At the r2SCAN meta-GGA level, Y4GaO6(AsO4) (space group Cc) shows a ΔE$_f$ of -3.1 eV per atom.
At the r2SCAN meta-GGA level, K$_2$(NO$_2$)(NO$_3$) (space group Pmn2$_1$) shows a ΔE$_f$ of -1.0 eV per atom.